DFT results

Crystal  Symmetry  Case  Theory  Result
BiCaO3  R3, No. 146  Na dopant on a Ca site (Na(Ca)) (site 2 of 2), 12.5% Na doping  DFT (r2SCAN)  lattice constant a 5.864 Å; lattice parameter c 14.86 Å; mean dopant-site bond length (CN = 6) 2.382 Å; volumetric strain based on volume per atom -0.418 %
L12 Pd3Y  -  -  MS1  D(E) averaged from about 0.4 eV below to about 0.4 eV above EF 0.642 states/eV per atom
AlCo2Si  -  thin (110)-oriented layer, ~8 Å thick, indexed on the ordered crystal's axes, outermost Al replaced by In  HISS  D(E) averaged from about 0.2 eV below to about 0.2 eV above EF 0.268 states/eV per atom; maximum spin magnetic moment on a single atom 1.236 Bohr magnetons
Al2GaAsSb2  Cm, No. 8  (010) surface, film 6.4 angstroms in thickness  hybrid DFT (HSE06)  surface energy σ 0.7 J m⁻²